DFT results

Task: estimate the DFT-r2SCAN result for NaCu4S4 (sodium copper sulfide) (P-3m1).
Answer: ρ 4.46 g cm⁻³, decomposition energy ΔE_d (compound minus competing phases) 8 meV atom⁻¹, energy of cohesion 3.64 eV atom⁻¹ and electronic DOS g(E_F) 0.24 per eV per atom

Task: estimate the Boltzmann equation in PET-MAD, on a structure that the potential relaxed and DFT didn't result for MgP2O6 (C2/c) (temperature: 300).
Answer: fractional contribution of the wave-like channel to κ_ph at T = 300 K from the BTE using a machine-learning potential (MLP) 28.65 %, four-phonon scattering fraction for heat-carrying phonons at 300 K (BTE, MLIP) 15.4 %, Λ at κ_cum/κ_L = 0.5 (MLP-based phonon BTE, 300 K) 5.5 nm, a-axis lattice thermal conductivity at 300 K (BTE, machine-learned potential) 1.77 W m⁻¹ K⁻¹, MLIP-based phonon thermal conductivity in the b direction at 300 K from Boltzmann transport theory 1.85 W m⁻¹ K⁻¹ and c-axis lattice thermal conductivity at 300 K from the Boltzmann transport equation with a machine-learned potential 1.61 W m⁻¹ K⁻¹